## rhombohedral Ti3N2 (titanium nitride) (#160), at the lattice parameters of Hf3N2
HSE06 hybrid DFT results
density of states within about 0.2 eV of the Fermi level: 0.488 states/eV per atom